Calculated properties

rev-vdW-DF2//r²SCAN+rVV10 run on bare TiN(100), reaction C5H9O2* → C4H9* + CO2 at a full inhibitor layer of pivalic acid (bound by tBuCOOH → C5H9O2* + ½ H2; 3.9 per nm²), 1.78 nm² cell (remark: r2SCAN+rVV10 missed its lab check on layers' densities and losses) finished: reaction energy (to the separated products) = 2.57 eV
rev-vdW-DF2//r²SCAN+rVV10 run on amorphous HfO2 with 6.7 OH/nm², reaction C6H6O3P* + H* → C6H6 + HO3P* at a full inhibitor layer of phenylphosphonic acid (bound by PhPO3H2 + OH* → PC6H5O3* + H* + H2O; 3.3 per nm²), 1.19 nm² cell (remark: r2SCAN+rVV10 missed its lab check on layers' densities and losses; one patch of a glass that a learned potential made; other bonds change too) finished: reaction energy (to the adsorbed products) = 1.93 eV, reaction energy (to the separated products) = 2.37 eV, desorption energy of the gaseous product = 0.45 eV
r²SCAN+rVV10 run on bare Cu(111), reaction [C6H6N]* + Ru(EtCp)(NC4H4) → EtCp* + [C6H6N]Ru(NC4H4) (Ru(EtCp)(NC4H4) = (ethylcyclopentadienyl)(pyrrolyl)ruthenium) at a full inhibitor layer of aniline (bound by aniline → C6H6N* + ½ H2; 5.4 per nm²), 1.48 nm² cell (remark: not checked against measurements; a surface atom is drawn up, over an unknown barrier) finished: reaction energy (from the separated reactants to the separated products) = 4.77 eV
HSE06-D3(BJ)//r²SCAN+rVV10 run on amorphous SiO2 dried to 1.4 free OH per nm², with strained Si atoms exposed, reaction [C2H6N]* + Ru(EtCp)2 → EtCp* + [C2H6N]Ru(EtCp) (Ru(EtCp)2 = bis(ethylcyclopentadienyl)ruthenium) at a full inhibitor layer of (dimethylamino)trimethylsilane (bound by SiMe3(NMe2) → SiC3H9* + C2H6N*; 0.7 per nm²), 1.45 nm² cell (remark: not checked against measurements; one patch of a glass that a learned potential made; the slab has a lower form) finished: reaction energy (from the separated reactants to the adsorbed products) = 2.16 eV, reaction energy (from the separated reactants to the separated products) = 3.13 eV